With r2SCAN + Landauer transport, we obtain for Ta at the Σ9 (221)[1$\bar{1}$0] symmetric tilt boundary in face-centred cubic Cu (substitutional at Cu site, 5.21 solute atoms/nm²) (remark: this method missed its lab check on pure metals' clean boundaries; the solute changed the boundary's structure; may not be converged) a change in specific resistance relative to the clean grain boundary of 0.464 fΩ m², an area-specific resistance of 0.714 fΩ m², an average reflection probability R of 44.9 % and an area-normalized Landauer conductance of 0.6289 ×10¹⁵ S/m².
Calculations on Mn at the (10-12)[1-210] symmetric tilt grain boundary in hcp Ru (substituting for Ru, 1.46 solute atoms per nm²) with PBEsol + Landauer transport (remark: the same calculation in r2SCAN missed its lab check on pure metals' clean boundaries; what a magnetic solute adds depends strongly on the functional; the functionals differ on the solute's moment; may not be converged) yield a change in specific resistance relative to the clean grain boundary of -0.013 fΩ m², an area-specific resistance of 0.532 fΩ m², an average reflection probability R of 48.0 % and an area-normalized Landauer conductance of 0.9022 ×10¹⁵ S/m².
With PBEsol + Landauer transport, we obtain for silver on the Al sublattice at the Σ3 (112)[1$\bar{1}$0] symmetric tilt grain boundary in NiAl with the CsCl structure (with 2.49 solute atoms per square nanometre) (remark: the same calculation in r2SCAN missed its lab check on pure metals' clean boundaries; may not be converged) a change in specific resistance relative to the clean grain boundary of 0.043 fΩ m², an area-specific resistance of 0.324 fΩ m², an average reflection probability R of 25.4 % and an area-normalized Landauer conductance of 0.7836 ×10¹⁵ S/m².
Calculations on the O-decorated Σ13(431)/[$\bar{1}$11] STGB in bcc-Mo (interstitial occupancy, solute areal density of 3.95×10¹⁴ cm⁻²) with LAK + Landauer transport (remark: the same calculation in r2SCAN missed its lab check on pure metals' clean boundaries; may not be converged) yield a change in specific resistance relative to the clean grain boundary of 0.14 fΩ m², an area-specific resistance of 1.00 fΩ m², an average reflection probability R of 53.3 % and an area-normalized Landauer conductance of 0.5316 ×10¹⁵ S/m².
With LAK + Landauer transport, we obtain for substitutional Mo on the Ru site at the Σ5(310)[001] symmetric tilt grain boundary of CsCl-type RuAl (with 3.55 solute atoms per square nanometre) (remark: the same calculation in r2SCAN missed its lab check on pure metals' clean boundaries; may not be converged) a change in specific resistance relative to the clean grain boundary of 0.52 fΩ m², an area-specific resistance of 3.09 fΩ m², an average reflection probability R of 80.1 % and an area-normalized Landauer conductance of 0.2589 ×10¹⁵ S/m².
Calculations on O at the symmetric Σ11 (113)[1$\bar{1}$0] tilt GB in face-centered cubic Rh (interstitial occupancy, solute areal density of 2.78×10¹⁴ cm⁻²) with LAK + Landauer transport (remark: the same calculation in r2SCAN missed its lab check on pure metals' clean boundaries) yield a change in specific resistance relative to the clean grain boundary of 0.105 fΩ m², an area-specific resistance of 0.291 fΩ m², an average reflection probability R of 40.9 % and an area-normalized Landauer conductance of 1.407 ×10¹⁵ S/m².
With LAK + Landauer transport, we obtain for H at the symmetric Σ11 (113)[1$\bar{1}$0] tilt GB in face-centered cubic Ir (interstitial occupancy, solute areal density of 8.16×10¹⁴ cm⁻²) (remark: the same calculation in r2SCAN missed its lab check on pure metals' clean boundaries; may not be converged) a change in specific resistance relative to the clean grain boundary of 0.023 fΩ m², an area-specific resistance of 0.322 fΩ m², an average reflection probability R of 39.2 % and an area-normalized Landauer conductance of 1.219 ×10¹⁵ S/m².